Simulation summary

- Sn₃CoTe (No. 4): r2SCAN+rVV10 Co–Sn nearest-neighbor distance 2.47 Å, Co–Te nearest-neighbor distance 2.53 Å
- Ag₂Te₂Se (No. 2): r2SCAN+rVV10 Ag-4d N(EF) per eV per Ag atom 0.042, Te-5s N(EF) per eV per Te atom 0.004, Te-5p N(EF) per eV per Te atom 0.25, Se-4p N(EF) per eV per Se atom 0.16
- Sc₃NTe₃ (No. 14): r2SCAN meta-GGA energy above the convex hull 80 meV atom⁻¹, atomization energy per atom 4.96 eV/atom, ρ 5.19 g/cm3, formation energy per atom including spin-orbit coupling -1.567 eV/atom
- Pt6AuB3 (P1): r2SCAN meta-GGA Pt-5d N(EF) per eV per Pt atom 0.31, Au-5d N(EF) per eV per Au atom 0.15, B-2p N(EF) per eV per B atom 0.22